Computed values

Task: estimate the DFT (PBEsol) result for Fe5Pb (space group P-3m1).
Answer: formation energy per atom 0.24 eV per atom

In the lab, CdFe2O4 (Fd-3m) shows a formation enthalpy of -1065 kJ/mol (298 K).
Task: estimate the r2SCAN+rVV10 result for CdFe2O4 (space group Imma, no. 74).
Answer: formation energy per atom -1.52 eV per atom

Q: What does DFT (PBEsol) give for InGa2BSb4 (space group P-4m2, no. 115)?
A: The formation energy per atom is 0.15 eV per atom.

Task: estimate the DFT (PBEsol) result for CdB2GeO6 (space group R-3, no. 148).
Answer: formation energy per atom -2.02 eV per atom